{"compound": "Ba2InO3F", "space_group": "P4/nmm", "method": "r2SCAN meta-GGA", "ρ_calc [g/cm3]": 6.24, "decomposition energy ΔE_d (compound minus competing phases) [meV per atom]": -20, "atomization energy per atom [eV atom⁻¹]": 5.08}
{"compound": "cristobalite-type boron phosphate", "space_group": "I-4", "method": "diffusion Monte Carlo on cohesion (with LDA's fixed nodes, against r2SCAN+rVV10)", "cohesive energy correction ΔE_coh from diffusion quantum Monte Carlo [eV atom⁻¹]": -0.12}